formula & case & method & remark & BE(Hf 4f7/2) relative to E$_{vac}$ of the surface prior to adsorption (single-line experimental calibration) [eV] \\
\hline
monoclinic HfO$_{2}$ ($\bar{1}$11) surface after fluorination (18.3 × 10¹⁴ F atoms/cm²) & surface Hf atom (bonded to 4 O and 3 F; 2.7 Å below the adsorbate-free surface's top heavy atom) beside intact adsorbed SiMe3Cl, surface coverage 0.76 nm⁻² & PBEsol ΔSCF on r²SCAN+rVV10 geometries & its lab check passed, but had no case like this; the surface is metastable, as it has a lower form; its calibration, in a metal, may not carry over; a bond of the surface opens; less sure for a transition metal in a compound & 24.01 \\
α-cristobalite SiO$_{2}$ (101) with silanol number α$_{OH}$ = 4.9 nm⁻² (single silanols) & Hf atom (in C11H13Hf; bonded to 11 C, and to O of the surface) of the adsorbed product of the step O-H* + HfCp2Me2 → O-Hf(C5H5)2Me* + CH4, surface coverage 0.61 nm⁻² & HSE06 ΔSCF on r²SCAN+rVV10 geometries & its lab check passed, but had no case like this; its calibration, in a metal, may not carry over; the product may have lower forms; less sure for a transition metal in a compound & 21.36 \\